Y4CoGa12 (Im-3m), interstitial C
functional: r²SCAN
E$_b$ of one added C atom: -2.31 eV
ΔV$_{rel}$(C_i): 12.1 Å^3
M$_{tot}$(host cell + one C atom) − M$_{tot}$(host cell): 0.00 Bohr magnetons

tetragonal HfTaN (P4/nmm), C in an interstitial position
functional: r²SCAN
E$_b$ of one added C atom: 0.36 eV
ΔV$_{rel}$(C_i): 5.4 Å^3
M$_{tot}$(host cell + one C atom) − M$_{tot}$(host cell): 0.00 Bohr magnetons

rhombohedral Rh$_2$Pd$_3$ (R$\bar{3}$m), C in an interstitial position
functional: r²SCAN
E$_b$ of one added C atom: -0.54 eV
ΔV$_{rel}$(C_i): 10.3 Å^3
M$_{tot}$(host cell + one C atom) − M$_{tot}$(host cell): 12.27 Bohr magnetons

tetragonal Y$_4$HfN$_5$ (I4/m), C in an interstitial position
functional: r²SCAN
E$_b$ of one added C atom: -2.03 eV
ΔV$_{rel}$(C_i): 13.9 Å^3
M$_{tot}$(host cell + one C atom) − M$_{tot}$(host cell): 0.00 Bohr magnetons

orthorhombic RbAg$_3$Al$_2$ (Cmcm), C in an interstitial position
functional: r²SCAN
E$_b$ of one added C atom: -2.67 eV
ΔV$_{rel}$(C_i): 23.7 Å^3
M$_{tot}$(host cell + one C atom) − M$_{tot}$(host cell): 0.00 Bohr magnetons

monoclinic HfZr$_5$N$_4$ (C2/m), C in an interstitial position
functional: r²SCAN
E$_b$ of one added C atom: 2.53 eV
ΔV$_{rel}$(C_i): 1.8 Å^3
M$_{tot}$(host cell + one C atom) − M$_{tot}$(host cell): 0.00 Bohr magnetons

orthorhombic KNi$_2$Si (Pmmn), C in an interstitial position
functional: r²SCAN
E$_b$ of one added C atom: -1.26 eV
ΔV$_{rel}$(C_i): 11.0 Å^3
M$_{tot}$(host cell + one C atom) − M$_{tot}$(host cell): 0.00 Bohr magnetons

inverse spinel zinc orthostannate (Imma), C in an interstitial position
functional: r²SCAN
E$_b$ of one added C atom: -4.62 eV
ΔV$_{rel}$(C_i): 12.5 Å^3
M$_{tot}$(host cell + one C atom) − M$_{tot}$(host cell): 0.00 Bohr magnetons

orthorhombic IrGe (Pnma), C in an interstitial position
functional: r²SCAN
E$_b$ of one added C atom: -2.18 eV
ΔV$_{rel}$(C_i): 6.4 Å^3
M$_{tot}$(host cell + one C atom) − M$_{tot}$(host cell): 0.00 Bohr magnetons

tetragonal tantalum tetratelluride (TaTe$_4$) (P4/ncc), C in an interstitial position
functional: r²SCAN+rVV10
remark: with the framework broken
E$_b$ of one added C atom: -2.74 eV

hexagonal W$_5$N$_6$ (P6$_3$/mcm), C in an interstitial position
functional: r²SCAN
remark: with one N atom pushed out of its site
E$_b$ of one added C atom: -2.71 eV
ΔV$_{rel}$(C_i): 10.0 Å^3

trigonal Ni$_2$Cu (P$\bar{3}$m1), C in an interstitial position
functional: r²SCAN
E$_b$ of one added C atom: -0.43 eV
ΔV$_{rel}$(C_i): 6.8 Å^3
M$_{tot}$(host cell + one C atom) − M$_{tot}$(host cell): -3.19 Bohr magnetons